Calculated properties

compound; space group; functional; result; experimental value
HfZr3O8; P1; r2SCAN+rVV10; "density 7.14 g/cm³; energy above competing phases 12 meV/atom; cohesive energy 7.76 eV/atom"; -
orthorhombic rubidium polyphosphate; Pnma; r2SCAN+rVV10; "density 3.20 g/cm³; energy above competing phases 19 meV/atom; cohesive energy 5.04 eV/atom"; -
La7Ir5; C2/m; r2SCAN meta-GGA; "density 9.57 g/cm³; energy above competing phases 9 meV/atom; cohesive energy 6.01 eV/atom; states at Fermi level 0.60 per eV per atom"; -
Th2S3-type dititanium trioxide; Pnma; r2SCAN meta-GGA; "density 5.31 g/cm³; energy above competing phases -19 meV/atom; cohesive energy 6.73 eV/atom"; "Ti2O3 (R-3c): cohesive energy = 6.666 eV per atom; Ti2O3 (hexagonal, R-3c): density = 4.6 g/cm³ (theoretical density)"